{"compound": "Pd 5-mer on Si(111) with a complete CH3 termination of one CH3 on every top Si atom", "system": "lowest-energy 3D or upright configuration", "method": "r2SCAN+rVV10", "remark": "may include a change of the surface itself", "minimum Pd–Pd distance within the cluster [angstrom]": 2.51, "shortest adsorbate–H(surface) distance [angstrom]": 1.92, "net Bader charge of the cluster [e]": -0.43, "cluster net spin magnetic moment from Hirshfeld analysis [μ_B]": 1.8, "energy to detach the cluster from the support with its shape held frozen (positive if bound) [eV]": 2.40}
{"compound": "3-atom palladium cluster on the (111) surface of copper", "system": "most favorable lying-down configuration", "method": "r2SCAN+rVV10", "minimum Pd–Pd distance within the cluster [angstrom]": 2.72, "shortest adsorbate–Cu(surface) distance [angstrom]": 2.45, "net Bader charge of the cluster [e]": -0.52, "cluster net spin magnetic moment from Hirshfeld analysis [μ_B]": 0.0, "energy to detach the cluster from the support with its shape held frozen (positive if bound) [eV]": 7.82}
{"compound": "3-atom palladium nucleus on the clean α-Al2O3(0001) surface", "system": "most favorable lying-down configuration", "method": "r2SCAN+rVV10", "remark": "the flat form isn't level", "minimum Pd–Pd distance within the cluster [angstrom]": 2.51, "shortest adsorbate–O(surface) distance [angstrom]": 2.16, "net Bader charge of the cluster [e]": -0.18, "cluster net spin magnetic moment from Hirshfeld analysis [μ_B]": 1.8, "energy to detach the cluster from the support with its shape held frozen (positive if bound) [eV]": 3.45}
{"compound": "cluster of 6 palladium atoms on the ruthenium (0001) surface with a quarter monolayer of oxygen ordered (2×2) in hcp hollow sites", "system": "most favorable lying-down configuration", "method": "r2SCAN+rVV10", "remark": "the slab's magnetism may be an artefact", "minimum Pd–Pd distance within the cluster [angstrom]": 2.69, "shortest adsorbate–Ru(surface) distance [angstrom]": 2.61, "net Bader charge of the cluster [e]": -0.39, "cluster net spin magnetic moment from Hirshfeld analysis [μ_B]": 0.0, "energy to detach the cluster from the support with its shape held frozen (positive if bound) [eV]": 15.26}